G₀W₀@HSE06 run on C18S2F10 [P-1], start: HSE06 finished: least direct gap by G0W0 from HSE06 with spin-orbit coupling = 4.28 eV, excess of the least direct gap over the band gap by G0W0 from HSE06 with spin-orbit coupling = 0.00 eV